Simulation summary

Be₂CdMgTe₄ (space group No. 156) / HSE12 / calculated minimum vertical band gap 2.664 eV
Pb₃O₄ (space group No. 55), under biaxial strain of +1% in the (001) plane / optB88-vdW / calculated minimum vertical band gap 1.644 eV
LiH₃N₃C₃Se₃Cl (space group No. 160) / TASK / calculated minimum vertical band gap 2.088 eV
Ruddlesden-Popper Zr₃Ba₄S₁₀ (space group No. 139), +3% strain along the [110] axis, no transverse cell relaxation / PBE0 / calculated minimum vertical band gap 2.235 eV / strain energy 8.077 meV per atom / uniaxial normal stress (compression negative) 3.190 GPa